{"compound": "MgO", "space_group": "Fm-3m", "system": "Ti on Mg's site next to a vacancy of O, in its lowest form at each charge", "method": "HSE06", "remark": "the supercell may bias an open shell's anisotropy; not checked against measurements", "change in defect formation energy at -1.5% volumetric strain under hydrostatic deformation, charge state 0 [meV]": 68, "change in defect formation energy at +1.5% volumetric strain under hydrostatic deformation, charge state 0 [meV]": -70, "change in defect formation energy at -2% biaxial strain in the (001) plane, most favorable orientation, charge state 0 [meV]": 103, "change in defect formation energy at +2% biaxial strain in the (001) plane, most favorable orientation, charge state 0 [meV]": -157, "formation enthalpy change of the defect in charge state 0 with uniaxial loading along [110] to -1% strain, preferred orientation [meV]": 25, "formation enthalpy change of the defect in charge state 0 with uniaxial loading along [110] to +1% strain, preferred orientation [meV]": -38}
{"compound": "hexagonal La2O3", "space_group": "P-3m1", "system": "F on O's site next to a vacancy of O, in its lowest form at each charge", "method": "HSE06", "remark": "the spin is unsure; the supercell may bias an open shell's anisotropy; not checked against measurements", "hydrostatic strain-induced shift in formation energy for charge state q = -2 at ΔV/V = -1.5%, with EF at the valence band maximum [meV]": 100, "hydrostatic strain-induced shift in formation energy for charge state q = -2 at ΔV/V = +1.5%, with EF at the valence band maximum [meV]": -118, "ΔE_form (-2% biaxial strain, (001) plane, q = -2, EF at VBM) [meV]": 231, "ΔE_form (+2% biaxial strain, (001) plane, q = -2, EF at VBM) [meV]": -503, "ΔE_form (-1% strain, uniaxial stress ∥ [100], q = -2, EF at VBM, most stable orientation) [meV]": -49, "ΔE_form (+1% strain, uniaxial stress ∥ [100], q = -2, EF at VBM, most stable orientation) [meV]": -66}
{"compound": "GaN", "system": "Fe_Ga-Li_i complex, ground-state configuration in each charge state", "method": "HSE06", "remark": "not checked against measurements", "hydrostatic strain-induced shift in formation energy for charge state q = +1 at ΔV/V = -1.5%, with EF at the valence band maximum [meV]": 110, "hydrostatic strain-induced shift in formation energy for charge state q = +1 at ΔV/V = +1.5%, with EF at the valence band maximum [meV]": -107, "ΔE_form (-2% biaxial strain, (001) plane, q = +1, EF at VBM) [meV]": 307, "ΔE_form (+2% biaxial strain, (001) plane, q = +1, EF at VBM) [meV]": -160, "ΔE_form (-1% strain, uniaxial stress ∥ [100], q = +1, EF at VBM, most stable orientation) [meV]": 86, "ΔE_form (+1% strain, uniaxial stress ∥ [100], q = +1, EF at VBM, most stable orientation) [meV]": -16}
{"compound": "GaP", "system": "point defect Be_Ga, ground-state configuration in each charge state", "method": "HSE06", "remark": "not checked against measurements", "hydrostatic strain-induced shift in formation energy for charge state q = -1 at ΔV/V = -1.5%, with EF at the valence band maximum [meV]": -100, "hydrostatic strain-induced shift in formation energy for charge state q = -1 at ΔV/V = +1.5%, with EF at the valence band maximum [meV]": 94, "ΔE_form (-2% biaxial strain, (001) plane, q = -1, EF at VBM) [meV]": -235, "ΔE_form (+2% biaxial strain, (001) plane, q = -1, EF at VBM) [meV]": 3, "ΔE^f (q = -1, EF = Ev, σ ∥ [110], ε = -1%) [meV]": -97, "ΔE^f (q = -1, EF = Ev, σ ∥ [110], ε = +1%) [meV]": 1}
{"compound": "α-quartz SiO2", "space_group": "P3221", "system": "S on O's site next to interstitial F, in its lowest form at each charge", "method": "HSE06", "remark": "the supercell may bias an open shell's anisotropy; not checked against measurements", "change in defect formation energy at -1.5% volumetric strain under hydrostatic deformation, charge state 0 [meV]": 126, "change in defect formation energy at +1.5% volumetric strain under hydrostatic deformation, charge state 0 [meV]": -114, "ΔE_form (-2% biaxial strain, (001) plane, q = 0) [meV]": 366, "ΔE_form (+2% biaxial strain, (001) plane, q = 0) [meV]": -294, "formation enthalpy change of the defect in charge state 0 with uniaxial loading along [100] to -1% strain, preferred orientation [meV]": 44, "formation enthalpy change of the defect in charge state 0 with uniaxial loading along [100] to +1% strain, preferred orientation [meV]": -106}
{"compound": "GaSb", "system": "Si_Sb-Te_Sb complex, ground-state configuration in each charge state", "method": "HSE06", "remark": "not checked against measurements", "change in defect formation energy at -1.5% volumetric strain under hydrostatic deformation, charge state 0 [meV]": -59, "change in defect formation energy at +1.5% volumetric strain under hydrostatic deformation, charge state 0 [meV]": 55, "change in defect formation energy at -2% biaxial strain in the (001) plane, most favorable orientation, charge state 0 [meV]": -96, "change in defect formation energy at +2% biaxial strain in the (001) plane, most favorable orientation, charge state 0 [meV]": 81, "formation enthalpy change of the defect in charge state 0 with uniaxial loading along [110] to -1% strain, preferred orientation [meV]": -24, "formation enthalpy change of the defect in charge state 0 with uniaxial loading along [110] to +1% strain, preferred orientation [meV]": 19}
{"compound": "AlN", "system": "Be_Al-Zn_Al complex, ground-state configuration in each charge state", "method": "HSE06", "remark": "the pair may not be bound; not checked against measurements", "hydrostatic strain-induced shift in formation energy for charge state q = -2 at ΔV/V = -1.5%, with EF at the valence band maximum [meV]": 9, "hydrostatic strain-induced shift in formation energy for charge state q = -2 at ΔV/V = +1.5%, with EF at the valence band maximum [meV]": -16, "ΔE_form (-2% biaxial strain, (001) plane, q = -2, EF at VBM) [meV]": 344, "ΔE_form (+2% biaxial strain, (001) plane, q = -2, EF at VBM) [meV]": -435, "ΔE_form (-1% strain, uniaxial stress ∥ [100], q = -2, EF at VBM, most stable orientation) [meV]": 74, "ΔE_form (+1% strain, uniaxial stress ∥ [100], q = -2, EF at VBM, most stable orientation) [meV]": -81}
{"compound": "diamond-cubic Ge", "space_group": "Fd-3m", "system": "As on Ge's site next to As on Ge's site, in its lowest form at each charge", "method": "HSE06", "remark": "the pair may not be bound", "hydrostatic strain-induced shift in formation energy for charge state q = +1 at ΔV/V = -1.5%, with EF at the valence band maximum [meV]": 50, "hydrostatic strain-induced shift in formation energy for charge state q = +1 at ΔV/V = +1.5%, with EF at the valence band maximum [meV]": -49, "change in defect formation energy at -2% biaxial strain in the (001) plane, most favorable orientation, charge state +1, Fermi level at the VBM [meV]": 163, "change in defect formation energy at +2% biaxial strain in the (001) plane, most favorable orientation, charge state +1, Fermi level at the VBM [meV]": 72, "ΔE_form (-1% strain, uniaxial stress ∥ [110], q = +1, EF at VBM, most stable orientation) [meV]": 57, "ΔE_form (+1% strain, uniaxial stress ∥ [110], q = +1, EF at VBM, most stable orientation) [meV]": -13}
{"compound": "diamond cubic Si", "space_group": "Fd-3m", "system": "Au on Si's site next to interstitial O, in its lowest form at each charge", "method": "HSE06", "hydrostatic strain-induced shift in formation energy for charge state q = +1 at ΔV/V = -1.5%, with EF at the valence band maximum [meV]": 126, "hydrostatic strain-induced shift in formation energy for charge state q = +1 at ΔV/V = +1.5%, with EF at the valence band maximum [meV]": -123, "change in defect formation energy at -2% biaxial strain in the (001) plane, most favorable orientation, charge state +1, Fermi level at the VBM [meV]": -64, "change in defect formation energy at +2% biaxial strain in the (001) plane, most favorable orientation, charge state +1, Fermi level at the VBM [meV]": -212, "ΔE_form (-1% strain, uniaxial stress ∥ [110], q = +1, EF at VBM, most stable orientation) [meV]": -5, "ΔE_form (+1% strain, uniaxial stress ∥ [110], q = +1, EF at VBM, most stable orientation) [meV]": -120}
{"compound": "monoclinic Ga2O3", "system": "Be_Ga-Li_Ga complex, ground-state configuration in each charge state", "method": "HSE06", "remark": "not checked against measurements", "hydrostatic strain-induced shift in formation energy for charge state q = -1 at ΔV/V = -1.5%, with EF at the valence band maximum [meV]": 0, "hydrostatic strain-induced shift in formation energy for charge state q = -1 at ΔV/V = +1.5%, with EF at the valence band maximum [meV]": -19, "ΔE_form (-2% biaxial strain, (001) plane, q = -1, EF at VBM) [meV]": -75, "ΔE_form (+2% biaxial strain, (001) plane, q = -1, EF at VBM) [meV]": -192, "ΔE^f (q = -1, EF = Ev, σ ∥ [100], ε = -1%) [meV]": -14, "ΔE^f (q = -1, EF = Ev, σ ∥ [100], ε = +1%) [meV]": 2}
{"compound": "HfZrO4", "space_group": "Pc", "system": "La_Zr-N_O complex, ordered alloy, lowest-energy configuration for each charge state", "method": "HSE06", "remark": "not checked against measurements", "hydrostatic strain-induced shift in formation energy for charge state q = +2 at ΔV/V = -1.5%, with EF at the valence band maximum [meV]": 365, "hydrostatic strain-induced shift in formation energy for charge state q = +2 at ΔV/V = +1.5%, with EF at the valence band maximum [meV]": -364, "ΔE_form (-2% biaxial strain, (001) plane, q = +2, EF at VBM) [meV]": 774, "ΔE_form (+2% biaxial strain, (001) plane, q = +2, EF at VBM) [meV]": -773, "ΔE^f (q = +2, EF = Ev, σ ∥ [100], ε = -1%) [meV]": 83, "ΔE^f (q = +2, EF = Ev, σ ∥ [100], ε = +1%) [meV]": -81}
{"compound": "zinc-blende SiGe", "space_group": "F-43m", "system": "Sn_Ge-Va_Si complex, ordered alloy, lowest-energy configuration for each charge state", "method": "HSE06", "remark": "the spin is unsure; not checked against measurements", "change in defect formation energy at -1.5% volumetric strain under hydrostatic deformation, charge state 0 [meV]": -90, "change in defect formation energy at +1.5% volumetric strain under hydrostatic deformation, charge state 0 [meV]": 69, "change in defect formation energy at -2% biaxial strain in the (001) plane, most favorable orientation, charge state 0 [meV]": -227, "change in defect formation energy at +2% biaxial strain in the (001) plane, most favorable orientation, charge state 0 [meV]": 37, "formation enthalpy change of the defect in charge state 0 with uniaxial loading along [110] to -1% strain, preferred orientation [meV]": -104, "formation enthalpy change of the defect in charge state 0 with uniaxial loading along [110] to +1% strain, preferred orientation [meV]": -28}
{"compound": "monoclinic ZrO2", "system": "Nb_Zr-Va_O complex, ground-state configuration in each charge state", "method": "HSE06", "remark": "the supercell may bias an open shell's anisotropy; not checked against measurements", "change in defect formation energy at -1.5% volumetric strain under hydrostatic deformation, charge state 0 [meV]": -64, "change in defect formation energy at +1.5% volumetric strain under hydrostatic deformation, charge state 0 [meV]": 57, "ΔE_form (-2% biaxial strain, (001) plane, q = 0) [meV]": -135, "ΔE_form (+2% biaxial strain, (001) plane, q = 0) [meV]": 30, "change in defect formation energy at -1% strain under uniaxial stress along [100], charge state 0 [meV]": -12, "change in defect formation energy at +1% strain under uniaxial stress along [100], charge state 0 [meV]": 9}
{"compound": "InP", "system": "Se_P-Va_In complex, ground-state configuration in each charge state", "method": "HSE06", "remark": "the spin is unsure", "change in defect formation energy at -1.5% volumetric strain under hydrostatic deformation, charge state 0 [meV]": -31, "change in defect formation energy at +1.5% volumetric strain under hydrostatic deformation, charge state 0 [meV]": 5, "change in defect formation energy at -2% biaxial strain in the (001) plane, most favorable orientation, charge state 0 [meV]": -107, "change in defect formation energy at +2% biaxial strain in the (001) plane, most favorable orientation, charge state 0 [meV]": -46, "formation enthalpy change of the defect in charge state 0 with uniaxial loading along [110] to -1% strain, preferred orientation [meV]": -25, "formation enthalpy change of the defect in charge state 0 with uniaxial loading along [110] to +1% strain, preferred orientation [meV]": -19}
{"compound": "ZnTe", "space_group": "F-43m", "system": "vacancy of Te next to a vacancy of Te, in its lowest form at each charge", "method": "HSE06", "remark": "not checked against measurements", "hydrostatic strain-induced shift in formation energy for charge state q = +2 at ΔV/V = -1.5%, with EF at the valence band maximum [meV]": 95, "hydrostatic strain-induced shift in formation energy for charge state q = +2 at ΔV/V = +1.5%, with EF at the valence band maximum [meV]": -114, "change in defect formation energy at -2% biaxial strain in the (001) plane, most favorable orientation, charge state +2, Fermi level at the VBM [meV]": 201, "change in defect formation energy at +2% biaxial strain in the (001) plane, most favorable orientation, charge state +2, Fermi level at the VBM [meV]": 15, "ΔE_form (-1% strain, uniaxial stress ∥ [110], q = +2, EF at VBM, most stable orientation) [meV]": 104, "ΔE_form (+1% strain, uniaxial stress ∥ [110], q = +2, EF at VBM, most stable orientation) [meV]": -11}
{"compound": "cubic In2O3", "system": "Mo_In-N_O complex, ground-state configuration in each charge state", "method": "HSE06", "remark": "the supercell may bias an open shell's anisotropy; not checked against measurements", "hydrostatic strain-induced shift in formation energy for charge state q = +1 at ΔV/V = -1.5%, with EF at the valence band maximum [meV]": -62, "hydrostatic strain-induced shift in formation energy for charge state q = +1 at ΔV/V = +1.5%, with EF at the valence band maximum [meV]": 59, "change in defect formation energy at -2% biaxial strain in the (001) plane, most favorable orientation, charge state +1, Fermi level at the VBM [meV]": -77, "change in defect formation energy at +2% biaxial strain in the (001) plane, most favorable orientation, charge state +1, Fermi level at the VBM [meV]": 64, "ΔE_form (-1% strain, uniaxial stress ∥ [110], q = +1, EF at VBM, most stable orientation) [meV]": -20, "ΔE_form (+1% strain, uniaxial stress ∥ [110], q = +1, EF at VBM, most stable orientation) [meV]": 2}
{"compound": "α-BeO", "system": "Li_Be-Va_O complex, ground-state configuration in each charge state", "method": "HSE06", "remark": "not checked against measurements", "hydrostatic strain-induced shift in formation energy for charge state q = +1 at ΔV/V = -1.5%, with EF at the valence band maximum [meV]": 150, "hydrostatic strain-induced shift in formation energy for charge state q = +1 at ΔV/V = +1.5%, with EF at the valence band maximum [meV]": -156, "ΔE_form (-2% biaxial strain, (001) plane, q = +1, EF at VBM) [meV]": 351, "ΔE_form (+2% biaxial strain, (001) plane, q = +1, EF at VBM) [meV]": -321, "ΔE_form (-1% strain, uniaxial stress ∥ [100], q = +1, EF at VBM, most stable orientation) [meV]": 52, "ΔE_form (+1% strain, uniaxial stress ∥ [100], q = +1, EF at VBM, most stable orientation) [meV]": -80}
{"compound": "o-HfO2", "space_group": "Pca21", "system": "Sc_Hf-Sc_Hf complex, ground-state configuration in each charge state", "method": "HSE06", "remark": "not checked against measurements", "change in defect formation energy at -1.5% volumetric strain under hydrostatic deformation, charge state 0 [meV]": 71, "change in defect formation energy at +1.5% volumetric strain under hydrostatic deformation, charge state 0 [meV]": -78, "ΔE_form (-2% biaxial strain, (001) plane, q = 0) [meV]": -37, "ΔE_form (+2% biaxial strain, (001) plane, q = 0) [meV]": -18, "change in defect formation energy at -1% strain under uniaxial stress along [100], charge state 0 [meV]": -52, "change in defect formation energy at +1% strain under uniaxial stress along [100], charge state 0 [meV]": 46}
{"compound": "4H-SiC", "system": "C_Si-S_C complex, ground-state configuration in each charge state", "method": "HSE06", "remark": "not checked against measurements", "hydrostatic strain-induced shift in formation energy for charge state q = +1 at ΔV/V = -1.5%, with EF at the valence band maximum [meV]": 33, "hydrostatic strain-induced shift in formation energy for charge state q = +1 at ΔV/V = +1.5%, with EF at the valence band maximum [meV]": -36, "ΔE_form (-2% biaxial strain, (001) plane, q = +1, EF at VBM) [meV]": 261, "ΔE_form (+2% biaxial strain, (001) plane, q = +1, EF at VBM) [meV]": -131, "ΔE_form (-1% strain, uniaxial stress ∥ [100], q = +1, EF at VBM, most stable orientation) [meV]": 18, "ΔE_form (+1% strain, uniaxial stress ∥ [100], q = +1, EF at VBM, most stable orientation) [meV]": -52}
{"compound": "rock-salt TiC", "space_group": "Fm-3m", "system": "P on Ti's site", "method": "PBEsol", "remark": "not checked against measurements", "hydrostatic strain-induced shift in formation energy at ΔV/V = -1.5% [meV]": -75, "hydrostatic strain-induced shift in formation energy at ΔV/V = +1.5% [meV]": 67, "E_f(ε) − E_f(0) for biaxial strain ε = -2% in the (001) plane [meV]": -208, "E_f(ε) − E_f(0) for biaxial strain ε = +2% in the (001) plane [meV]": 81, "strain-induced shift in formation energy, uniaxial stress along [100], ε = -1% [meV]": -39, "strain-induced shift in formation energy, uniaxial stress along [100], ε = +1% [meV]": 22}
{"compound": "Si2N2O", "space_group": "Cmc21", "system": "B_Si-C_N complex, ground-state configuration in each charge state", "method": "HSE06", "remark": "the pair may not be bound; not checked against measurements", "hydrostatic strain-induced shift in formation energy for charge state q = -2 at ΔV/V = -1.5%, with EF at the valence band maximum [meV]": 30, "hydrostatic strain-induced shift in formation energy for charge state q = -2 at ΔV/V = +1.5%, with EF at the valence band maximum [meV]": -13, "ΔE_form (-2% biaxial strain, (001) plane, q = -2, EF at VBM) [meV]": 115, "ΔE_form (+2% biaxial strain, (001) plane, q = -2, EF at VBM) [meV]": 12, "ΔE^f (q = -2, EF = Ev, σ ∥ [100], ε = -1%) [meV]": 18, "ΔE^f (q = -2, EF = Ev, σ ∥ [100], ε = +1%) [meV]": -22}
{"compound": "cubic diamond (C)", "system": "S_C-S_C complex, ground-state configuration in each charge state", "method": "HSE06", "change in defect formation energy at -1.5% volumetric strain under hydrostatic deformation, charge state 0 [meV]": 682, "change in defect formation energy at +1.5% volumetric strain under hydrostatic deformation, charge state 0 [meV]": -667, "change in defect formation energy at -2% biaxial strain in the (001) plane, most favorable orientation, charge state 0 [meV]": 1531, "change in defect formation energy at +2% biaxial strain in the (001) plane, most favorable orientation, charge state 0 [meV]": -1596, "formation enthalpy change of the defect in charge state 0 with uniaxial loading along [110] to -1% strain, preferred orientation [meV]": 240, "formation enthalpy change of the defect in charge state 0 with uniaxial loading along [110] to +1% strain, preferred orientation [meV]": -552}
{"compound": "alpha-Al2O3", "space_group": "R-3c", "system": "Mg on Al's site next to a vacancy of Al, in its lowest form at each charge", "method": "HSE06", "remark": "the pair may not be bound; the supercell may bias an open shell's anisotropy; not checked against measurements", "hydrostatic strain-induced shift in formation energy for charge state q = -2 at ΔV/V = -1.5%, with EF at the valence band maximum [meV]": 233, "hydrostatic strain-induced shift in formation energy for charge state q = -2 at ΔV/V = +1.5%, with EF at the valence band maximum [meV]": -249, "ΔE_form (-2% biaxial strain, (001) plane, q = -2, EF at VBM) [meV]": 142, "ΔE_form (-1% strain, uniaxial stress ∥ [100], q = -2, EF at VBM, most stable orientation) [meV]": 12, "ΔE_form (+1% strain, uniaxial stress ∥ [100], q = -2, EF at VBM, most stable orientation) [meV]": -150}
{"compound": "alpha-quartz GeO2", "space_group": "P3121", "system": "Hf on Ge's site next to interstitial H, in its lowest form at each charge", "method": "HSE06", "remark": "not checked against measurements", "hydrostatic strain-induced shift in formation energy for charge state q = +1 at ΔV/V = -1.5%, with EF at the valence band maximum [meV]": 47, "hydrostatic strain-induced shift in formation energy for charge state q = +1 at ΔV/V = +1.5%, with EF at the valence band maximum [meV]": -46, "ΔE_form (-2% biaxial strain, (001) plane, q = +1, EF at VBM) [meV]": 105, "ΔE_form (+2% biaxial strain, (001) plane, q = +1, EF at VBM) [meV]": -85, "ΔE_form (-1% strain, uniaxial stress ∥ [100], q = +1, EF at VBM, most stable orientation) [meV]": -10, "ΔE_form (+1% strain, uniaxial stress ∥ [100], q = +1, EF at VBM, most stable orientation) [meV]": -42}